Simulation summary

- La3Ni8Sn in Cm, neutral Ni vacancy (site 4 of 4), 36-atom cell: PBEsol density of states within about 0.4 eV of the Fermi level 0.743 states/eV per atom
- rhombohedral Bi in R-3m, Pb substituting for Bi, 1 in 32: HSEsol (remark: doubtful) density of states within about 0.4 eV of the Fermi level 0.204 states/eV per atom
- Sc2Pd2Ge in C2/c: PBEsol density of states within about 0.4 eV of the Fermi level 0.571 states/eV per atom
- Ir$_{6}$CoNi in C2/m, neutral Ir vacancy (next to 3 Co, 8 Ir and 1 Ni), simulation box of 32 atoms: r2SCAN density of states within about 0.4 eV of the Fermi level 0.987 states/eV per atom, spin polarisation near the Fermi level -14.22 %, net spin moment of the cell 15.07 μB, largest spin moment on one atom 2.100 μB
- Y2IrRh in P4/mmm, neutral Ir vacancy, 32-atom cell: HSE06 density of states within about 0.4 eV of the Fermi level 0.388 states/eV per atom
- Fe$_{4}$Pd$_{4}$Ni$_{5}$ in I4/m: AM05 density of states within about 0.4 eV of the Fermi level 0.868 states/eV per atom, spin polarisation near the Fermi level -60.24 %, largest spin moment on one atom 2.871 μB
- Ti$_{2}$As in Pnma: optB88-vdW density of states within about 0.4 eV of the Fermi level 0.849 states/eV per atom
- Y$_{2}$PtZn$_{3}$ in Pmm2: LDA density of states within about 0.4 eV of the Fermi level 0.649 states/eV per atom
- Sc2AgZn in Pmma: LDA density of states within about 0.4 eV of the Fermi level 0.944 states/eV per atom
- CaPtAs in P-6m2, neutral Pt-on-As antisite (site 2 of 2), 36-atom cell: HSE06 (remark: doubtful) density of states within about 0.4 eV of the Fermi level 0.350 states/eV per atom
- Ag$_{2}$Cu$_{3}$Al$_{8}$ in Cmmm, Pt at the Ag position, 1-in-4 replacement: r²SCAN+D3(BJ)-ATM density of states within about 0.4 eV of the Fermi level 0.241 states/eV per atom
- NbO$_{2}$ in Pnma: LDA+U density of states within about 0.4 eV of the Fermi level 0.554 states/eV per atom
- Y$_{6}$As$_{5}$Bi in C2/m, neutral H in an interstitial position, simulation box of 36 atoms: HSE06 density of states within about 0.4 eV of the Fermi level 0.112 states/eV per atom
- Pd$_{3}$CuO$_{6}$ in Cmmm: BEEF-vdW density of states within about 0.4 eV of the Fermi level 0.343 states/eV per atom
- Ti$_{4}$In$_{2}$CO in P$\bar{3}$m1: rSCAN density of states within about 0.4 eV of the Fermi level 0.533 states/eV per atom
- ordered Sn$_{0.5}$Ge$_{0.5}$ in P3m1, neutral Sn self-interstitial, simulation box of 36 atoms: r2SCAN (remark: doubtful: the cell, or its vacuum, may be too small for this result) density of states within about 0.4 eV of the Fermi level 0.239 states/eV per atom
- Fe$_{5}$Ga in C2/m: r2SCAN density of states within about 0.4 eV of the Fermi level 0.541 states/eV per atom, spin polarisation near the Fermi level -39.02 %, largest spin moment on one atom 2.820 μB
- BaCa$_{3}$Ir in R$\bar{3}$m, Cs at the Ba position, 1-in-7 replacement: PBEsol density of states within about 0.4 eV of the Fermi level 0.770 states/eV per atom
- Cr$_{2}$CoGe in F$\bar{4}$3m: LDA (VWN) (remark: doubtful) density of states within about 0.4 eV of the Fermi level 1.019 states/eV per atom, spin polarisation near the Fermi level 54.90 %, largest spin moment on one atom 1.288 μB
- Sn3GeSi12 in Cm: HSE06 (remark: doubtful: the average over energy may be far from the value at the Fermi level itself, and can even change the other way) density of states within about 0.4 eV of the Fermi level 0.065 states/eV per atom
- TiAg$_{2}$ in P6/mmm, Cd at the Ag position, 1-in-18 replacement: PBEsol density of states within about 0.4 eV of the Fermi level 0.754 states/eV per atom
- IrAl$_{3}$ in P6$_{3}$/mmc, Cd at the Ir position, 12.5% Cd substitution: HISS density of states within about 0.4 eV of the Fermi level 0.223 states/eV per atom
- CrPd2Au in P4/mmm, Ni substituting for Cr, 1 in 8: r²SCAN+rVV10 (remark: doubtful) density of states within about 0.4 eV of the Fermi level 0.846 states/eV per atom, spin polarisation near the Fermi level 47.57 %
- NbAuAl in I4mm, neutral Al vacancy, simulation box of 27 atoms: r2SCAN density of states within about 0.4 eV of the Fermi level 0.445 states/eV per atom
- In$_{5}$Bi in R32, neutral In vacancy (next to 3 Bi and 9 In), simulation box of 24 atoms: r2SCAN density of states within about 0.4 eV of the Fermi level 0.473 states/eV per atom
- ScRuNiSi$_{2}$ in I$\bar{4}$m2, neutral Ru vacancy, simulation box of 25 atoms: OFR2 density of states within about 0.4 eV of the Fermi level 0.476 states/eV per atom
- ordered Ta$_{0.6}$Nb$_{0.4}$W in P2/m, neutral antisite Nb on the W sublattice (next to 2 Nb, 2 Ta and 4 W), simulation box of 40 atoms: OFR2 density of states within about 0.4 eV of the Fermi level 0.816 states/eV per atom
- ZrPd$_{2}$Sb in P6$_{3}$/mmc, Ga at the Sb position, 1-in-8 replacement: PBEsol density of states within about 0.4 eV of the Fermi level 0.542 states/eV per atom
- FeMnCo$_{2}$Ni$_{8}$ in P$\bar{3}$1m: HSE06 density of states within about 0.4 eV of the Fermi level 0.339 states/eV per atom, spin polarisation near the Fermi level -36.43 %, largest spin moment on one atom 3.924 μB
- Sn$_{2}$HgS$_{3}$ in I4/mmm, neutral antisite S on the Sn sublattice, simulation box of 30 atoms: r²SCAN+SOC density of states within about 0.4 eV of the Fermi level 0.311 states/eV per atom
- Ni$_{3}$Sn$_{2}$In in Cmcm: PBEsol density of states within about 0.4 eV of the Fermi level 0.508 states/eV per atom
- V$_{3}$B$_{2}$ in P4/mbm, Ir at the vanadium position (12-fold site), 1-in-18 replacement: r²SCAN+SOC density of states within about 0.4 eV of the Fermi level 0.402 states/eV per atom